First-principles data

- MgZn4S3Te2 in Imm2: DFT-PBEsol aggregate shear-wave velocity VS 2.311 km s⁻¹, Debye temperature from elastic constants 270.2 K
- rhombohedral V3Mo2 in R-3m, at 3 GPa: DFT-r2SCAN V/N 14 A^3/atom
- gamma′-TiNi3: HISS density of states N(E) averaged over approximately EF ± 0.4 eV 0.397 states/eV per atom
- NdHI2 in P63/mmc, +2.25% shear strain between [11-20] and [0001]: HSE06+D3(BJ) (remark: doubtful: the run may have ended in a false, metastable or unconverged electronic or spin state) computed bandgap 2.8 eV
- rhombohedral Pb3SnS4 in R-3m, +2.4% biaxial strain in the (0001) plane, other dimensions held: DFT (LDA) (remark: without LO-TO splitting) highest optical phonon frequency at Γ 224 cm⁻¹
- orthorhombic ScIn2N3 in Immm: DFT (LDA) hole effective mass (harmonic mean over directions) 0.422 mₑ
- tetragonal Ti2W2C3 in I4/mmm: PET-OMat-S (machine-learned potential) elastic stiffness constant C44 109.0 GPa, isotropic Poisson ratio (VRH) 0.256, polycrystalline longitudinal sound velocity 6.388 km s⁻¹, aggregate shear-wave velocity VS 3.658 km s⁻¹, Debye temperature from elastic constants 533.6 K
- rhombohedral LiSbTe2 in R-3m: PBEsol+D3(BJ) (remark: doubtful: it includes the strain energy of another functional's geometry) formation enthalpy -0.4 eV/atom